monoclinic As1 P3 Pt2 Rb8 (Cm, No. 8)
functional: WC
remark: doubtful: it includes the strain energy of another functional's geometry
energy of mixing from Rb4PtAs2 and Rb4PtP2 in the R-3m structure: -0.271 meV/atom